Computed values

formula; symmetry; system; functional; result
K₃ScCl₆; R3̄, No. 148; +1.6% uniaxial deformation along [0001]; HSE12; "computed smallest valence-to-conduction band gap at the same k-point 6.409 eV; E_strain 0.447 meV/atom; applied uniaxial stress (σ > 0 for tension) 0.292 GPa"
TiCu2; Cmcm; -; DFT (r2SCAN); V/N 13.1 Å³/atom
Ni6In2C; Fm-3m; -; DFT-PBEsol; formation energy per atom -0.16 eV/atom
Rb₂ZnGeTe₄; I4̄2m, No. 121; -; DFT-PBEsol; lowest optical phonon frequency at Γ (imaginary shown as negative) 41.70 cm-1